First-principles data

Formula & Symmetry & System & Theory & Shortest boron-tantalum distance [Å] & Shortest distance from B to any Ta site of the undistorted host lattice [Å] \\
\hline
Ta & P4$_2$/mnm & interstitial B, lowest-energy site, B coordinated by 7 Ta & r2SCAN meta-GGA & 2.10 & 1.65 \\